Computed values

At the r2SCAN+rVV10 level, Pt3MoSe2Te6 (P3m1) shows a density of states within about 0.4 eV of the Fermi energy of 0.452 states/eV per atom.
At the HSEsol level, TiAl3 (Fmmm, No. 69) shows a density of states within about 0.4 eV of the Fermi energy of 0.337 states/eV per atom.
At the TM level, antiperovskite Sc3AlC (Pm-3m) (remark: doubtful: the average over energy may be far from the value at the Fermi level itself, and can even change the other way) shows a density of states within about 0.4 eV of the Fermi energy of 0.352 states/eV per atom.
According to hybrid DFT (HSE06), TaNbN2 (Amm2, No. 38) has a density of states within about 0.4 eV of the Fermi energy of 0.133 states/eV per atom and a NbN–TaN mixing energy (P63/mmc endmembers as reference) of -6.518 meV/atom.
At the DFT (PBEsol) level, PdC2 (Pa-3) shows a density of states within about 0.4 eV of the Fermi energy of 0.322 states/eV per atom.
At the r2SCAN+rVV10 level, Hf3Te2 (I4/mmm) shows a density of states within about 0.4 eV of the Fermi energy of 0.474 states/eV per atom.
At the HSEsol level, Hf3ZrPd6Ag2 (I4mm, No. 107) shows a density of states within about 0.4 eV of the Fermi energy of 0.310 states/eV per atom and a Hf2Pd3Ag–Zr2Pd3Ag mixing energy (P4mm endmembers as reference) of -0.485 meV/atom.
According to HSEsol, Mg3ZnCd (Cm, No. 8) has a density of states within about 0.4 eV of the Fermi energy of 0.273 states/eV per atom.